DFT results

Task: estimate the r²SCAN+rVV10 result for the (130) surface of AgMg3Pd(PO4)3 [Imma] (remark: perhaps lowered by a distortion).
Answer: surface energy 1.08 J/m²

Task: estimate the r2SCAN result for the monoclinic Ag23RhSnSb7O32 (110) surface [C2].
Answer: surface energy 0.64 J/m²

Task: estimate the r²SCAN+rVV10 result for the (10-11) surface of rhombohedral beryllium carbonate (BeCO3) [R-3].
Answer: surface energy 0.54 J/m²

Q: What does r²SCAN+rVV10 give for the triclinic ordered Ga0.5Al1.5Te3 (1-20) surface [P1]?
A: The surface energy is 0.48 J/m².

Q: What does r2SCAN give for the tetragonal W4As (001) surface [P4/nmm]?
A: The surface energy is 0.12 J/m².

Task: estimate the r2SCAN result for the orthorhombic Zr3Pd4P3 (101) surface [Pnma].
Answer: surface energy 1.77 J/m²

Task: estimate the r2SCAN result for the tetragonal Cs2Nb5O8 (001) surface [P4/mmm].
Answer: surface energy 0.35 J/m²

Q: What does r2SCAN give for the rhombohedral Ta8Nb4N11 (10-11) surface [R-3m]?
A: The surface energy is 2.88 J/m².

Q: What does LDA give for the tetragonal ordered W0.5Mo0.5B (105) surface [I4_1md]?
A: The surface energy is 3.42 J/m².

Q: What does r2SCAN give for the orthorhombic WMo2Ni3Pd3 (110) surface [Pmmn] (treated as non-magnetic)?
A: The surface energy is 2.15 J/m².

Q: What does r²SCAN+rVV10 give for the trigonal Si5C5H2 (10-11) surface [P3m1] (remark: may be polar)?
A: The surface energy is 3.13 J/m².

Q: What does r2SCAN give for the (10-17) surface of rhombohedral yttrium borate (YBO3) [R-3c] (remark: perhaps lowered by a distortion)?
A: The surface energy is 1.03 J/m².

Task: estimate the r²SCAN+rVV10 result for the orthorhombic Zn2InNbN4 (230) surface [Pmn2_1].
Answer: surface energy 1.41 J/m²

Q: What does r²SCAN+rVV10 give for the tetragonal Sn7Te8 (100) surface [P4/mmm]?
A: The surface energy is 0.33 J/m².

Q: What does r2SCAN give for the L10 PtZn (100) surface [P4/mmm]?
A: The surface energy is 1.81 J/m².

Q: What does r²SCAN+U give for the cubic Cu3Pt2Ta2O12 (100) surface [Pn-3] (remark: may be polar)?
A: The surface energy is 1.53 J/m².

Task: estimate the r2SCAN result for the hexagonal LaGd (10-11) surface [P6_3/mmc].
Answer: surface energy 0.85 J/m²

Task: estimate the r2SCAN result for the hexagonal Ta2MoN3 (10-10) surface [P-62m].
Answer: surface energy 2.61 J/m²

Task: estimate the r²SCAN+U result for the (331) surface of double perovskite Ba2NiMoO6 [Fm-3m] (remark: may be polar).
Answer: surface energy 1.17 J/m²

Q: What does r2SCAN give for the tetragonal La3Cu2Sb4 (001) surface [I-42d]?
A: The surface energy is 0.80 J/m².

Q: What does r2SCAN give for the cubic Sc3ZrCo2Ga2 (110) surface [Pn-3m]?
A: The surface energy is 1.60 J/m².

Q: What does r2SCAN give for the alpha-dicobalt silicide (210) surface?
A: The surface energy is 2.13 J/m².

Task: estimate the r2SCAN result for the (011) surface of BiBeB3O7 [Pc].
Answer: surface energy 1.16 J/m²

Q: What does r2SCAN give for the orthorhombic Na3Sr2TaO6 (010) surface [Fddd]?
A: The surface energy is 0.68 J/m².

Task: estimate the r2SCAN result for the orthorhombic LaPt4Hg (041) surface [Cmmm].
Answer: surface energy 1.26 J/m²

Task: estimate the r2SCAN result for the (130) surface of Ca4EuO(BO3)3 [Cm].
Answer: surface energy 1.03 J/m²

Task: estimate the r2SCAN result for the tetragonal Ba2Sr2Hf3Nb4O15 (110) surface [P4/mbm].
Answer: surface energy 1.31 J/m²

Task: estimate the r²SCAN+rVV10 result for the monoclinic MgBeSi2N4 (230) surface [Pc] (remark: may be polar).
Answer: surface energy 2.62 J/m²

Task: estimate the r2SCAN result for the (001) surface of SiO2 [C2/m].
Answer: surface energy 0.03 J/m²
As measured, SiO2 (amorphous) has a mean surface energy of 0.259 J/m² (296 K, surface enthalpy, dried precipitated silica gel, heat of solution calorimetry).

Task: estimate the r²SCAN+rVV10 result for the orthorhombic Cs2Cd3S4 (201) surface [Pnma].
Answer: surface energy 0.52 J/m²

Q: What does r2SCAN give for the hexagonal AuReN2 (11-22) surface [P-6m2]?
A: The surface energy is 2.12 J/m².

Q: What does r2SCAN give for the tetragonal NiRh3Al5O (001) surface [P-4m2] (treated as non-magnetic) (remark: perhaps lowered by a distortion)?
A: The surface energy is 1.10 J/m².